DFT results

r2SCAN meta-GGA run on Ba₂VN₃ (Cmce) finished: mean atomic volume = 18.5 A^3/atom
r²SCAN+rVV10 run on Li₃Mg₂Sn₃ (Immm) finished: mean atomic volume = 21.1 A^3/atom
r²SCAN+rVV10 run on Ag₂CdSnSeS₃ (Cm) finished: mean atomic volume = 24.9 A^3/atom
r2SCAN meta-GGA run on LiLa₂Ni₄Ge₃ (P4mm) finished: mean atomic volume = 17.4 A^3/atom